When BiFeO(AsO4) (space group P-1) is calculated with r2SCAN+U, the distance between the nearest arsenic and oxygen atoms is 1.68 Å, the distance between the nearest iron and oxygen atoms is 2.03 Å and the distance between the nearest bismuth and oxygen atoms is 2.11 Å.

When Ce4O4S3 (space group Pbam) is calculated with DFT-r2SCAN, the intraband plasma frequency is 0.41 eV, the RMS Fermi velocity is 0.30 ×10⁵ m/s, the ρλ is 99.9 ×10⁻¹⁶ Ω m², the lowest Drude plasma frequency is 0.14 eV, the largest principal plasma frequency is 0.52 eV and the resistivity scaling figure of merit ρλ for the best axis is 69.4 ×10⁻¹⁶ Ω m².